Task: estimate the r²SCAN+rVV10 result for HfCl4 adsorbed on a full inhibitor layer of benzoic acid (bound by PhCOOH + OH* → C7H5O2* + H2O; 5.0 per nm²), less one molecule per cell, on amorphous HfO2 with 6.7 OH per nm² (1.19 nm² cell) (remark: not checked against measurements; one patch of a glass that a learned potential made).
Answer: adsorption energy for molecular (undissociated) adsorption, negative if favorable -0.53 eV

Q: What does optB88-vdW//r²SCAN+rVV10 give for Si(NCO)4 adsorbed on methylated a-SiO2 slab modeling SiOCH, bearing 2.8 Si-CH3 groups and 1.4 OH groups per nm² (1.45 nm² supercell) (remark: not checked against measurements; one patch of a glass that a learned potential made; the slab may have a lower form)?
A: The adsorption energy for molecular (undissociated) adsorption, negative if favorable is -1.06 eV.

Task: estimate the rev-vdW-DF2//r²SCAN+rVV10 result for Si2Cl6 adsorbed on a full inhibitor layer of butanethiol (bound by BuSH → C4H9S* + ½ H2; 5.6 per nm²) on clean (100)-oriented TiN surface (1.78 nm² supercell) (remark: not checked against measurements; the reference layer relaxed to a lower form).
Answer: adsorption energy for molecular (undissociated) adsorption, negative if favorable -0.33 eV

Q: What does r²SCAN+rVV10 give for dicarbonyl(cyclopentadienyl)cobalt adsorbed on a full inhibitor layer of aniline (bound by aniline → C6H6N* + ½ H2; 5.4 per nm²), less one molecule per cell, on bare Cu(111) (1.48 nm² cell) (remark: not checked against measurements)?
A: The adsorption energy for molecular (undissociated) adsorption, negative if favorable is -0.45 eV.

Task: estimate the rev-vdW-DF2//r²SCAN+rVV10 result for tetrakis(dimethylamido)hafnium adsorbed on a full inhibitor layer of acetone (bound by acetone → C3H5O* + ½ H2; 4.7 per nm²) on bare W(110) surface (1.48 nm² supercell) (remark: not checked against measurements).
Answer: adsorption energy for molecular (undissociated) adsorption, negative if favorable -0.66 eV

Task: estimate the optB88-vdW//r²SCAN+rVV10 result for dimethylbis(methylcyclopentadienyl)hafnium adsorbed on a full inhibitor layer of aniline (bound by aniline → C6H6N* + ½ H2; 1.9 per nm²), less one molecule per cell, on bare Ru(0001) surface (1.57 nm² supercell) (remark: not checked against measurements).
Answer: adsorption energy for molecular (undissociated) adsorption, negative if favorable -1.44 eV

Q: What does rev-vdW-DF2//r²SCAN+rVV10 give for H2 adsorbed on β-Si3N4(0001) with 6.0 OH and 6.0 NH per nm², carrying the product of Mo(cht)(CO)3 → Mo(cht)(CO)2* + CO (1.50 nm² supercell) (remark: not checked against measurements; the precursor's own reaction is doubtful; the slab has a lower form)?
A: The adsorption energy for molecular (undissociated) adsorption, negative if favorable is -0.08 eV.

Q: What does rev-vdW-DF2//r²SCAN+rVV10 give for tetrakis(dimethylamido)hafnium adsorbed on a full inhibitor layer of (dimethylamino)trimethylsilane (bound by SiMe3(NMe2) → SiC5H14N* + H*; 2.7 per nm²), less one molecule per cell, on CoSi2(111) terminating in a Si-Co-Si sandwich layer, without adsorbates (1.10 nm² supercell) (remark: not checked against measurements)?
A: The adsorption energy for molecular (undissociated) adsorption, negative if favorable is -1.09 eV.